Calculated properties

1. CH3C(CH3)NH adsorbed on Mo(111): detailed balance with unit sticking on optB88-vdW//rev-vdW-DF2 (remark: the same calculation in rev-vdW-DF2 missed its lab check on binding energies) log10(k_des/s⁻¹) at 200 °C -3.7, log10(k_des/s⁻¹) at 300 °C 0.1, log10(k_des/s⁻¹) at 400 °C 2.7
2. H2O adsorbed on Si-terminated hexagonal MoSi2(10-11): detailed balance with unit sticking on optB88-vdW//rev-vdW-DF2 (remark: the same calculation in rev-vdW-DF2 missed its lab check on binding energies) log10(k_des/s⁻¹) at 200 °C 12.1, log10(k_des/s⁻¹) at 300 °C 12.7, log10(k_des/s⁻¹) at 400 °C 13.0
3. AlH3(N(CH3)3) surface species on Ru(0001): detailed balance with unit sticking on optB88-vdW//rev-vdW-DF2 (remark: the same calculation in rev-vdW-DF2 missed its lab check on binding energies) log10(k_des/s⁻¹) at 200 °C -24.0, log10(k_des/s⁻¹) at 300 °C -16.8, log10(k_des/s⁻¹) at 400 °C -11.7